Calculated properties

* nickel at the coincidence-lattice interface of molybdenum (110) with the tantalum-terminated (0001) face of WC-type TaN, on the highest-compression Mo site, 1 solute per 1.05 nm², 15:14 surface-cell ratio, 0.4° in-plane rotation, TaN under 1.4% and -0.7% strain: DFT (r2SCAN) (remark: not checked against measurements; an idealized interface, with no sites tried inside the TaN) dopant or impurity segregation energy, bulk Mo substitutional site as zero (negative if trapped) 0.21 eV
* 1.3×10²¹ cm⁻³ Zn-doped SiC (polytype 4H, P63mc, C-site dopant fraction 2.78%), dopants: neutral and periodic, site: hexagonal, neighbors: 4 Si, lattice: undoped r2SCAN, site symmetry: 3m, SOC: off: HSE06 on r²SCAN geometries (remark: not checked against measurements; another form is close in energy, and other methods may prefer it) calculated E − E$_{VBM}$ of the second-lowest majority-spin impurity band in the gap, band average 1.53 eV, calculated lower edge of the second-lowest majority-spin in-gap impurity band relative to the valence band maximum 1.26 eV, calculated upper edge of the second-lowest majority-channel impurity band within the gap, above the valence-band edge 1.87 eV, filled fraction of the second-lowest in-gap impurity band (majority spin) 100 %, Zn-projected weight of the second-lowest majority-spin impurity band within the bandgap 27 %, neighbor-atom character around Zn of the second-lowest in-gap impurity band in the majority-spin channel 29 %
* amorphous In-Ga-Zn oxide (In:Ga:Zn = 1:2:1), O atom (bonded to 3 In; 3.09 Å from the defect) at interstitial H (charge -1; as a hydroxyl; nearest metals Zn at 2.3 Å, Ga at 2.6 Å, In at 2.7 Å, In at 2.7 Å and In at 2.8 Å): LAK on r²SCAN geometries (remark: such values missed their lab check; a learned potential made the glass; metals trap two of the electrons, and in HSE06 such forms are almost never as stable as charge +1; includes a lasting rearrangement of the glass) ¹⁷O C_Q 4.27 MHz
* dangling bond on a Ga atom bonded to three N, with Br added, near the interface of SiO$_{2}$ on the polar orientations of GaN, Ga-face GaN(0001)/SiO$_{2}$, interface no. 1, 0.7 Å on the GaN side: DFT (r2SCAN) (remark: one site in one model; shallow levels aren't counted; a lower structure may be missing; the passivant also bonds to other atoms; the passivant doesn't stay bonded at the defect; the defect moves or rebonds away from this site) thermodynamically stable charge state for E$_{F}$ at the GaN valence band maximum 2 e, equilibrium charge state with E$_{F}$ at the conduction band edge of GaN 0.00 e
* O$_{2}$ on clean tetragonal SrTiO$_{3}$(001) with an outermost TiO$_{2}$ layer, molecular adsorption, coverage 0.83 nm⁻²: r²SCAN+rVV10 (remark: the real surface's reconstruction is left out) net Bader charge of the adsorbate -0.01 e, adsorption-induced change in vacuum level, ΔE$_{vac}$ -0.16 eV, adsorbate magnetic moment, Hirshfeld spin analysis, magnitude 1.95 Bohr magnetons
* TiC [Fm$\bar{3}$m], vacancy-mediated migration of iridium, on the C sublattice, in a pair with one C vacancy: DFT (r2SCAN) (remark: not checked against measurements) solute–vacancy binding energy (positive = attractive) 0.58 eV
* HfZrO4 [Pc], Mg on Hf's site next to Ta on Hf's site, polar orthorhombic phase, Hf and Zr in alternate (001) planes, charge -2, spin 1/2, about C1 symmetry: DD-PBE0 on HSE06 geometries N↑ − N↓ summed over all Hf atoms 0.01 electrons, N↑ − N↓ summed over all Mg atoms 0.00 electrons, N↑ − N↓ summed over all O atoms 0.23 electrons, N↑ − N↓ summed over all Ta atoms 0.67 electrons, N↑ − N↓ summed over all Zr atoms 0.08 electrons
* thermal atomic layer deposition of Mo$_{2}$N from MoOCl$_{4}$ followed by N$_{2}$H$_{4}$ on the Mo/N-terminated (001) surface of β-Mo$_{2}$N, doses: 10 Pa for 2 s then 100 Pa for 10 s, with 5 s purges: a mean-field microkinetic model on rev-vdW-DF2 (worse than guessing on published processes) (remark: this model missed its lab check; the model lacks some of a nitride's states, so a lack of growth may be false; saturation is unsure, as dense layers rebuild the surface; no growth of Mo2N; that may be false, as this functional puts deposition too far uphill) net GPC (Mo, 100 °C) 0.00 atoms/nm², net GPC (N, 100 °C) 0.00 atoms/nm², net GPC (Mo, 200 °C) 0.00 atoms/nm², net GPC (N, 200 °C) 0.00 atoms/nm², net GPC (Mo, 300 °C) 0.00 atoms/nm², net GPC (N, 300 °C) 0.00 atoms/nm²
* ordered AlSb$_{0.5}$As$_{0.5}$ [P$\bar{4}$m2], point defect S$_{\mathrm{As}}$, ordered alloy: DD-RSH-CAM + a hydrogenic model with r²SCAN's band mass (remark: spin-orbit coupling matters here, and is left out; this method missed its lab check) ε(+1/0) − E$_{v}$ 1.40 eV, E$_{c}$ − ε(+1/0) 0.02 eV
* 7-cation-layer free-standing (100) slab of NaCl-type MgO (Fm-3m), unpassivated slab, 3×3 in-plane supercell, 1 Be in place of Mg per 79 Å², dopants mid-slab: r²SCAN+rVV10 (remark: not checked against measurements; the k-mesh can miss a band edge) ionization energy of the surface with the higher vacuum level 5.49 eV, ionisation potential referenced to the lower of the two faces' vacuum levels 5.16 eV, higher-vacuum-level-side electron affinity 1.51 eV, electron affinity χ at the face with the lower vacuum level 1.19 eV, calculated energy band gap (counting any surface states) 3.98 eV
* the reaction CHCHCCHCH2CHC* + O* → CCHCH2CHCCHC* + OH* on Pt(111): optB88-vdW//rev-vdW-DF2 (remark: the same calculation in rev-vdW-DF2 missed its lab check) energy barrier measured from the isolated adsorbed reactants 1.66 eV
* beta-SiC, point defect Fe$_{\mathrm{Si}}$, 3C polytype, charge +2, spin 1, about Td symmetry, nucleus: C with 4 Si at 1.87 to 1.90 Å, 3.62 Å from the atom with the most spin, mean of 12 alike: hybrid DFT (HSE06) (remark: may be spin-contaminated) ¹³C isotropic hyperfine parameter a$_{iso}$ 0.49 MHz, ¹³C anisotropic hyperfine parameter b (A∥ = a + 2b) 0.61 MHz, net unpaired spin inside the atomic Voronoi polyhedron -0.001 electrons, p-projected spin magnetization within the atom's PAW sphere -0.001 electrons
* splitting of Ge(OH)$_{3}$-OSiH$_{3}$ (model cluster for the oxide of SiGe) at its Ge–O bond with OH⁻ as the etchant in aqueous medium, associative pathway, 6 additional explicit waters, etchant concentration 1 mol/L: ωB97M-V/SMD//B3LYP-D4 (remark: this method missed its lab check) largest free energy barrier at 25 °C measured from the reactants or any preceding minimum 32.8 kJ/mol, base-10 logarithm of the per-bond Eyring rate in s⁻¹ at 25 °C and an etchant concentration of 1 mol L⁻¹ 7.0
* low quartz (SiO$_{2}$), point defect Os$_{\mathrm{Si}}$, charge -1, spin 3/2, about C2 symmetry, nucleus: O with 1 Si at 1.60 Å and 1 Os at 1.93 Å, 1.93 Å from the atom with the most spin, mean of 2 alike: hybrid DFT (HSE06) p-projected spin magnetization within the atom's PAW sphere 0.107 electrons
* m-ZrO$_{2}$, point defect Te$_{\mathrm{O}}$, charge -1, spin 1/2, on the O site with 3 Zr at a mean 2.09 Å, about C1 symmetry, nucleus: O with 4 Zr at 2.14 to 2.28 Å, 2.25 Å from the atom with the most spin: r²SCAN on HSE06 geometries ¹⁷O C$_{Q}$ -0.82 MHz, net unpaired spin inside the atomic Voronoi polyhedron 0.026 electrons
* monolayer TaOClBr of NbOI$_{2}$ type, Cl-top and Br-bottom, structural relaxation initialized in a polar state: DFT-PBEsol (remark: the same calculation in r2SCAN+rVV10 missed its lab check; it has no polar well) metal-site polar displacement along the M–O chains 0.000 Å